AgPb intermetallic (Pm-3m, #221)
functional: PBE
lattice constant a: 3.662 Å
density: 10.65 g/cm³
mean distance to the nearest neighbour: 3.172 Å
shortest distance between two atoms: 3.172 Å

Bi3Sb3Se4Te5, sheet
functional: LDA
lattice constant a: 4.149 Å
lattice constant b: 10.98 Å
height between the outermost atoms: 7.207 Å

Ge2Sn3SiN8 (Pm, #6)
functional: r2SCAN
lattice constant a: 8.368 Å
lattice constant b: 3.216 Å
lattice constant c: 8.436 Å
β of the conventional cell: 119.6 °

MgZn4S5 (magnesium zinc sulfide) (R3m, #160)
functional: PBE
lattice constant a: 3.877 Å
lattice constant c: 47.67 Å
density: 3.581 g/cm³
mean distance to the nearest neighbour: 2.364 Å
shortest distance between two atoms: 2.354 Å